{"formula": "monoclinic hafnium dioxide", "sg": "P21/c", "case": "strontium-tungsten pair (Sr_{Hf}–W_{Hf}), charge -2, spin 1, about C1 symmetry, nucleus: W with 7 O at 1.95 to 2.24 Å, part of the defect and with the most spin", "xc": "HSE06", "remark": "transition-metal guests' couplings missed their lab check; much of the isotropic part may be the PAW potential's error; the PAW potential made test molecules' isotropic parts too large; the orbital term is left out, and may be large; the isotropic part lacks core polarization; in a test radical the isotropic part was over 25% off the all-electron value", "isotropic hyperfine parameter a for ¹⁸³W [MHz]": -178}
{"formula": "HfZrO4 (hafnium zirconate)", "sg": "Pc", "case": "tungsten-vacancy pair (W_{Hf}–Va_{Zr}), polar orthorhombic phase, Hf and Zr in alternate (001) planes, charge -3, spin 1/2, about C1 symmetry, nucleus: W with 7 O at 1.77 to 2.50 Å, part of the defect and with the most spin", "xc": "PBEsol on HSE06 geometries", "remark": "transition-metal guests' couplings missed their lab check; much of the isotropic part may be the PAW potential's error; the PAW potential made test molecules' isotropic parts too large; the orbital term is left out, and may be large; the isotropic part lacks core polarization", "isotropic hyperfine parameter a for ¹⁸³W [MHz]": -90.7}